Computed values

Cs2Ta3ReO12 (R3m, rhombohedral) by hybrid DFT (HSE06) → theoretical band gap 3.47 eV
MgSnO3 (R3c) by hybrid DFT (HSE06) → theoretical band gap 4.14 eV; vs measured: MgSnO3 (phase not stated): optical gap = 3.38 eV (film, direct allowed, spray-deposited from 1:1 Mg:Sn solution, annealed at 500 C, Tauc plot)
fluorite-type MgF2 (Fm-3m) by hybrid DFT (HSE06) → theoretical band gap 8.70 eV; vs measured: MgF2 (P42/mnm): optical gap = 11.8 eV (single crystal, approximate one-photon absorption edge)
Yb2ThS4 (I-42d, tetragonal) by hybrid DFT (HSE06) → theoretical band gap 1.78 eV
Ca2AcCu3O6 (C2/m, monoclinic) by r²SCAN+rVV10 → theoretical band gap 0.00 eV
K3Ta3V2O14 (P31m) by DD-r²SCANH with spin-orbit coupling → theoretical band gap 4.73 eV
RbScF4 (P4/mmm) by hybrid DFT (HSE06) → theoretical band gap 8.31 eV
NaPdP (P213, cubic) by DFT (r2SCAN) → theoretical band gap 0.00 eV